First-principles data

formula	space group	case	method	result
Ba3CaTi2O8	P-3m1, trigonal	electrons	HSE06 + spin-orbit coupling	Seebeck coefficient at 600 K (doping 1e+18 per cm³) -498 μV/K; Seebeck coefficient at 600 K (doping 1e+19 per cm³) -303 μV/K; Seebeck coefficient at 600 K (doping 1e+20 per cm³) -132 μV/K; Seebeck coefficient at 600 K (doping 1e+21 per cm³) -95 μV/K
NiO (100) on top of Pb2ZrTiO6 (110) [perovskite (100)]	-	-	r²SCAN+rVV10 with HSE06 band edges	valence offset (film less substrate) 0.36 eV; conduction offset (film less substrate) 1.87 eV